Simulation summary

According to r2SCAN+U+rVV10, the Cu₂SiC₂O₂F₆ (0001) surface (space group P3̄) has an ionization potential of 6.79 eV.

According to r²SCAN, the (100) surface of TlPbZrTaO6 (space group Aem2) has an ionization potential of 5.37 eV.

According to r2SCAN+rVV10, the (10-11) surface of Sb3AsO6 (space group R-3m) has an ionization potential of 6.27 eV.

According to r²SCAN, the PbMoO₄ (100) surface (space group I4₁/amd) has an ionization potential of 7.42 eV.

According to r²SCAN, the Tl₂Sr₂O₅ (130) surface (space group Cmc2₁) has an ionization potential of 4.50 eV.

According to r²SCAN, the CdSbAs (100) surface (space group Pna2₁) has an ionization potential of 4.47 eV.

According to r2SCAN+rVV10, the Hf₄GeSe₉ (0001) surface (space group R3̄m) has an ionization potential of 5.81 eV.

According to r²SCAN, the AgAlSi₂As₄ (100) surface (space group I4̄2m) has an ionization potential of 5.08 eV.

At the r2SCAN+rVV10 level, the Nd₂BiO₂ (311) surface (space group Cmce) (remark: 4f levels left out) shows an ionization potential of 3.37 eV.

At the r²SCAN level, the LiH (0001) surface (space group P6₃/mmc) shows an ionization potential of 5.00 eV.

At the r2SCAN+rVV10 level, the (0001) surface of LiAlP2S6 (space group P-31c) shows an ionization potential of 6.75 eV.

According to r²SCAN, the (310) face of Ho₂O₂(SO₄) (space group C2/c) (remark: 4f levels left out) has an ionization potential of 7.04 eV.